{"formula": "Pb2O3", "sg": "P21/c", "lab value": "density 9.95 g/cm³ (monoclinic)", "xc": "r²SCAN", "density [g cm⁻³]": 9.82, "energy relative to the most stable decomposition products [meV atom⁻¹]": 9, "energy of cohesion [eV atom⁻¹]": 3.93}